Calculated properties

[PBEsol] hexagonal boron nitride, Al_B–C_B complex, at the measured lattice, charge +1, C1 symmetry, atom: the defect's C, with 3 N as neighbours: highest single-atom vibrational wavenumber with all other atoms frozen = 1252 cm⁻¹
[optB88-vdW//rev-vdW-DF2] reaction Mo(PhMe)2(g) + 6 H2(g) → Mo(s) + 7 C2H4(g) (remark: this method missed its lab check, putting depositions too far uphill): ZPE-uncorrected reaction energy (electronic energies only) = 1.16 eV, reaction free energy at 200 °C with each gas at 1 bar = 0.63 eV, reaction free energy at 300 °C with each gas at 1 bar = 0.37 eV, reaction free energy at 400 °C with each gas at 1 bar = 0.14 eV
[r2SCAN+rVV10] tetragonal (P42/nmc) HfO2:Tb with Tb at a cation-site fraction of 18.8% and compensating V_O at an O-site fraction of 4.69%, no applied stress, one SQS realization with cell contents Hf26Tb6O61 (remark: the tetragonal cell is distorted, and is tetragonal only on average; nearer to cubic than to tetragonal): average Born effective charge of Tb = 4.00 e, average Born effective charge of Hf = 5.22 e, average Born effective charge of O = -2.62 e
[HISS] carbon [Fd-3m], V_C–V_C complex, spin state with total moment 1 μB for defect charge +1 and 2 μB for defect charge 0 (remark: the spin is unsure): mass-weighted displacement ΔQ between charge states +1 and 0 = 0.36 amu^½ Å, largest atom displacement on changing charge state, +1/0 = 0.04 Å
[r2SCAN] Ru2Al3 [I4/mmm], point defect Ni_Al, energetically preferred site among the inequivalent ones: q_Bader(Ni) = -0.56 e, magnetic moment on the Ni atom = 0.82 Bohr magnetons, relaxation volume = -3.1 Å3, nearest Ni–Al separation = 2.54 Å, nearest Ni–Ru separation = 2.57 Å
[harmonic transition-state theory on optB88-vdW//rev-vdW-DF2] reaction Sc(N(CH3)2)* → Sc(CH3NCH2)* + H* on Sc/Si-terminated ScSi(010) (axes c < a < b) (remark: the same calculation in rev-vdW-DF2 missed its lab check on barriers; the barrier may be too low, as DFT didn't follow the whole path): log10 of the forward rate constant in s⁻¹ at 200 °C = 7.4, log10 of the forward rate constant in s⁻¹ at 300 °C = 8.4, log10 of the forward rate constant in s⁻¹ at 400 °C = 9.0, 300 °C reverse rate constant per site at unit coverages, log10(k/s⁻¹) = 3.5
[r2SCAN+rVV10] bare (0001)-oriented titanium surface, C atom (in CHO2; bonded to H and 2 O, and to 2 Ti of the surface) of reacted HCOOH (split into CHO2 (on Ti) and H (on Ti)), surface coverage 0.84 nm⁻² (remark: other products may be lower): bond distance R(C–H) = 1.09 Å, shortest C–O bond length = 1.42 Å, largest bonded C–O distance = 1.44 Å, closest C–Ti contact distance to the surface = 2.24 Å, maximum bond length r_max(C–Ti_surf) = 2.29 Å, perpendicular height above the outermost heavy atom of the adsorbate-free substrate = 1.6 Å
[HSE06] cubic yttrium(III) oxide [Ia-3], Al_Y–H_i complex, charge +2, spin 1/2, on the Y site with 6 O at a mean 2.28 Å, about C1 symmetry, nucleus: O with 4 Y at 2.23 to 2.38 Å, 2.75 Å from the atom with the most spin: isotropic part of the ¹⁷O hyperfine tensor = -14.4 MHz, anisotropic part b of the ¹⁷O hyperfine interaction (A∥ = a_iso + 2b) = -12.7 MHz, Voronoi spin population of the atom = 0.072 electrons, atomic s spin population ρs (PAW sphere) = 0.002 electrons, spin-up minus spin-down p occupation in the atom's PAW sphere = 0.067 electrons
[optB88-vdW on rev-vdW-DF2 geometries] bare (0001)-oriented ruthenium surface, ordered monolayer of the carboxylic acid C7H5F9O2 (R-COOH → RCOO* + ½ H2, R = 1H,1H,2H,2H-perfluorohexyl), molecular coverage 2.27 nm⁻², 1 per periodic cell (remark: this kind of calculation missed its lab check; such changes were mostly too negative; noisy by about 0.05 eV): work function shift ΔΦ on coating = -0.72 eV
[PW6B95-D3(BJ)//ωB97X-D3(BJ)] gas-phase ligand-exchange reaction TaH2(CH3)Cl2 + AlH3 → TaH3Cl2 + AlH2(CH3) (remark: not checked against measurements): ΔH_rxn at 298 K = -1.8 kJ mol⁻¹
[rev-vdW-DF2 with HSE06 band edges] HfZrO4 [Cmmm], Cu on Hf's site, with the pure elements as reservoirs (remark: not checked against measurements): defect formation enthalpy with the Fermi energy at midgap = 9.12 eV, favoured charge state with the Fermi energy at the middle of the band gap = -2 e
[transition-state theory on r2SCAN+rVV10] bixbyite In2O3(111) with a bridging hydroxyl coverage of 3.4 OH/nm², reaction (O)2InMe* + H2O → (O)2In(OH)* + CH4 (co-reactant's ligand exchange; following O-H* + InMe3 → O-InMe2* + CH4 and then O-H* + O-InMe2* → (O)2InMe* + CH4; the grafted In is bonded to three O of the surface), 1.78 nm² simulation cell (remark: this method missed its lab check on barriers; the barrier may be largely the molecule's release from another site): log10 r (r in s⁻¹ per free site), from the gas phase at 1 Torr and 200 °C = -6.7, log10 r (r in s⁻¹ per free site), from the gas phase at 1 Torr and 300 °C = -5.1, log10 r (r in s⁻¹ per free site), from the gas phase at 1 Torr and 400 °C = -4.0, lg(k/s⁻¹), adsorbed state → TS, at 100 °C = -10.1, lg(k/s⁻¹), adsorbed state → TS, at 200 °C = -5.1, lg(k/s⁻¹), adsorbed state → TS, at 300 °C = -1.8